Computed values

r2SCAN meta-GGA gives the H–H complex (H_i–H_i) in diamond cubic Si (Fd-3m) (charge 0, nearly D2d symmetry, local vibrational mode: the 3rd highest of 4, mainly a rattling of the whole H2 molecule) a harmonic frequency of 722 1/cm and a harmonic frequency calculated in the 64-atom host supercell with one k-point of 739 1/cm.